DFT results

CrBaP (space group No. 129)
functional: r2SCAN+rVV10
density ρ: 4.37 g/cm3
energy above the convex hull of competing phases: 72 meV per atom
cohesive energy of the solid: 3.98 eV/atom
density of states at the Fermi level: 0.50 per eV per atom

TiPr₂N₃ (space group No. 15)
functional: r2SCAN meta-GGA
density ρ: 6.59 g/cm3
energy above the convex hull of competing phases: 56 meV per atom
density of states at the Fermi level: 0.32 per eV per atom

Ac2O2S (space group P-3m1)
functional: r2SCAN+rVV10
density ρ: 7.86 g/cm3
energy above the convex hull of competing phases: -112 meV per atom
cohesive energy of the solid: 6.74 eV/atom

delafossite CuAlO2 (space group R-3m)
functional: r2SCAN+rVV10
density ρ: 5.18 g/cm3
energy above the convex hull of competing phases: -20 meV per atom
cohesive energy of the solid: 5.72 eV/atom
measured: density = 5.06 g/cm³ (delafossite)

BiSb₃O₂₀As₄ (space group No. 1)
functional: r2SCAN+D4
density ρ: 4.93 g/cm3
energy above the convex hull of competing phases: 60 meV per atom

RhBe (space group Pm-3m)
functional: r2SCAN meta-GGA
density ρ: 8.80 g/cm3
cohesive energy of the solid: 5.25 eV/atom
density of states at the Fermi level: 0.615 per eV per atom
measured: density = 9.036 g/cm³ (X-ray density)

AlFe₄Si₃ (space group No. 123)
functional: r2SCAN meta-GGA
density ρ: 6.69 g/cm3
energy above the convex hull of competing phases: 1 meV per atom
cohesive energy of the solid: 4.83 eV/atom
density of states at the Fermi level: 0.26 per eV per atom

InCdRh (space group No. 70)
functional: r2SCAN meta-GGA
density ρ: 9.13 g/cm3
cohesive energy of the solid: 3.24 eV/atom
density of states at the Fermi level: 0.47 per eV per atom

Zr₂YO₅Cl (space group No. 164)
functional: r2SCAN+rVV10
density ρ: 5.28 g/cm3
energy above the convex hull of competing phases: 51 meV per atom
cohesive energy of the solid: 7.19 eV/atom

La₃SbN (space group No. 221)
functional: r2SCAN meta-GGA
density ρ: 7.00 g/cm3
cohesive energy of the solid: 5.05 eV/atom
density of states at the Fermi level: 0.772 per eV per atom

TcBi₃BaNa₂O₁₃ (space group No. 147)
functional: vdW-DF-cx
density ρ: 5.92 g/cm3
energy above the convex hull of competing phases: 26 meV per atom

BiCu16Zn8Si7Te31I (space group Cm)
functional: HSEsol
density ρ: 5.91 g/cm3
energy above the convex hull of competing phases: 17 meV per atom